Simulation summary

PET-MAD-S 1.6+D3(BJ) (machine-learned potential) gives LuHAt$_2$ in P6$_3$/mmc a V/N of 26.8 A^3/atom.
DFT-LDA predicts that SrY$_3$Si$_4$ in Cm has a V/N of 21.7 A^3/atom.
GGA-PBEsol gives SiSn in Pmma a V/N of 26.6 A^3/atom.
HSE06 hybrid DFT predicts that SnCd$_3$SSe$_3$ in R3m (pressure: 1.5 GPa) has a V/N of 22.8 A^3/atom.
PET-OMAD-S (machine-learned potential) predicts that LuRhH6 in R-3m has a V/N of 7.6 A^3/atom.
GGA-PBEsol gives In4AlSb5 in Imm2 a V/N of 33.4 A^3/atom.
r2SCAN meta-GGA gives GaAl$_2$As$_3$ in P3m1 a V/N of 22.8 A^3/atom.
r2SCAN meta-GGA predicts that PtPd in P-6m2 has a V/N of 15.2 A^3/atom.
GGA-PBEsol predicts that double perovskite Sr$_2$AlTaO$_6$ has a V/N of 11.7 A^3/atom.
r²SCANh gives LiNbO3-type ZnTiO3 in R3c a V/N of 10.2 A^3/atom.
HSE06 hybrid DFT predicts that Ba$_2$TiPbO$_6$ in Amm2 has a V/N of 14.4 A^3/atom.
PET-OMat-S (machine-learned potential) gives Al$_2$CS in P$\bar{4}$m2 (pressure: 3 GPa) a V/N of 15.1 A^3/atom.